According to DFT (PBEsol), a (010)-oriented CuMg$_2$ surface (space group No. 70) (slab thickness = 8.9 Å) has a work function of 3.76 eV.
At the DFT (PBEsol) level, a (110)-oriented Pb$_4$Pd surface (space group No. 68) (slab thickness = 5.9 Å) shows a work function of 4.00 eV.
According to PW91, the (010) surface of Co2Ag2Al3 (space group Cm) (4.3 Å film) has a work function of 3.88 eV.
At the DFT (PBE) level, a (11-20) film of NaCrSe2 (about 8 Å thick (on the ordered crystal's own axes), with Cu for the outermost Na) shows a work function of 5.00 eV.
According to revPBE, the (100) surface of Cu2Sb (space group P4/nmm) (4.0 Å film) has a work function of 4.69 eV.
At the RPBE level, a thin (100)-oriented layer of Co$_5$Fe$_2$ (slab thickness ca. 8 Å, Miller indices {310} in the underlying cubic lattice, Ru substitution at the outermost Fe positions) shows a work function of 4.02 eV.
At the DFT (PBE) level, a 2D form of MoSe$_4$Ta (space group No. 8) (2-layer slab) shows a work function of 5.42 eV.
At the hybrid DFT (HSE06) level, the (0001) surface of trigonal Te (space group P3121) (9.9 Å film) shows a work function of 4.66 eV. In experiments on Te (A8, P3121), the work function is 4.73 eV (thermionic).